Calculated properties

Calculations on Sc2Ni6B in Fm-3m with HSE (remark: doubtful: it includes the strain energy of another functional's geometry) yield a formation energy of -0.50 eV per atom.
Calculations on ordered Mn2Ga0.5Al2.5 in C2/m with BLYP (remark: doubtful: it includes the strain energy of another functional's geometry) yield a formation energy of -0.24 eV per atom.
With HSE06+D3(BJ), we obtain for AgNCO in Cmcm a formation energy of 0.46 eV per atom.
Calculations on V5Te4 in I4/m with BEEF-vdW (remark: doubtful: it includes the strain energy of another functional's geometry) yield a formation energy of -0.17 eV per atom.
With PET-OMat-S (machine-learned potential), we obtain for TaNiP in Pnma a formation energy of -0.78 eV per atom.
Calculations on CsAuTeSe2 in C2/c with r²SCAN yield a formation energy of -0.58 eV per atom.
Calculations on La4Ni3PtSn2 in Cm with r²SCAN yield a formation energy of -0.71 eV per atom.
Calculations on ordered AlP0.5As0.5 in I-42d with HSE yield a formation energy of -0.68 eV per atom.
Calculations on ordered CaRhSn0.25Si0.5Ge0.25N in Pm with GGA-PBEsol yield a formation energy of -0.85 eV per atom.
Calculations on HfMoSn3Se10 in Cm with rVV10 yield a formation energy of -0.47 eV per atom.
Calculations on GaNbO4 in P2/c with LAK (remark: doubtful: it includes the strain energy of another functional's geometry) yield a formation energy of -2.58 eV per atom.
Calculations on Rh2Au3Zn4 in P-3m1 with GGA-PBEsol yield a formation energy of -0.28 eV per atom.
Calculations on CdAs4 in P21/c with MACE-MPA-0 (machine-learned potential) yield a formation energy of -0.03 eV per atom.
Calculations on Hg4Se3S in Pm with PET-OMat-S+D3(BJ) (machine-learned potential) yield a formation energy of -0.14 eV per atom.
Calculations on In6P2As3Sb in P2/m with r²SCAN yield a formation energy of -0.10 eV per atom.
With GGA-PBEsol, we obtain for Sr2AgGa in Amm2 a formation energy of -0.31 eV per atom.
With WC, we obtain for Fe6PtPdNi2 in P4mm a formation energy of -0.01 eV per atom.
Calculations on SrBi2S6 in P-31m with rVV10 (remark: doubtful: it includes the strain energy of another functional's geometry) yield a formation energy of -0.39 eV per atom.
Calculations on Y6P2Sb3As in Cm with HSE yield a formation energy of -1.59 eV per atom.
Calculations on PdSnS in Pca21 with PET-MAD-S 1.6 (machine-learned potential) yield a formation energy of -0.55 eV per atom.
With HSE, we obtain for Y3N2 in R-3m (remark: doubtful: it includes the strain energy of another functional's geometry) a formation energy of -1.42 eV per atom.
With HSE, we obtain for Cu3In2 in P-3m1 (remark: doubtful: it includes the strain energy of another functional's geometry) a formation energy of -0.03 eV per atom.
With rVV10, we obtain for Sn3ZnO4 in Pm a formation energy of -1.33 eV per atom.
With PET-MAD-S 1.6 (machine-learned potential), we obtain for YSc2CuAl3Ge2 in Amm2 a formation energy of -0.70 eV per atom.